Simulation summary

r2SCAN meta-GGA run on orthorhombic Ni3Cu [No. 25] finished: mean interband ε2 from 800 to 2500 nm = 42